Computed values

Dy2O3 (P-3m1), holes by r²SCAN + SOC -> S (600 K, doping 1e+18 cm⁻³) 697 μV/K, S (600 K, doping 1e+19 cm⁻³) 500 μV/K, S (600 K, doping 1e+20 cm⁻³) 314 μV/K, S (600 K, doping 1e+21 cm⁻³) 175 μV/K
WO3 (No. 113), electrons by r²SCAN + SOC -> S (600 K, doping 1e+18 cm⁻³) -588 μV/K, S (600 K, doping 1e+19 cm⁻³) -390 μV/K, S (600 K, doping 1e+20 cm⁻³) -199 μV/K, S (600 K, doping 1e+21 cm⁻³) -43 μV/K
TiNb(PO4)3 (R3c), holes by HSE06 + SOC (remark: The holes are so heavy that they may hop rather than move in bands, which the calculation assumes) -> S (600 K, doping 1e+18 cm⁻³) 789 μV/K, S (600 K, doping 1e+19 cm⁻³) 591 μV/K, S (600 K, doping 1e+20 cm⁻³) 392 μV/K, S (600 K, doping 1e+21 cm⁻³) 196 μV/K
Ca4Bi2Te (I-42d), holes by r²SCAN + SOC (remark: The undoped crystal's own electrons and holes change the coefficient by 10 μV/K or more up to 10¹⁸ per cm³ at 900 K, and the second set's often at heavier doping and lower temperature too. Those values hang on the gap, and on giving electrons and holes the same relaxation time. r2SCAN usually makes a gap too narrow. HSE06 gives these bands a gap of 1.19 eV) -> S (600 K, doping 1e+18 cm⁻³) 455 μV/K, S (600 K, doping 1e+19 cm⁻³) 268 μV/K, S (600 K, doping 1e+20 cm⁻³) 123 μV/K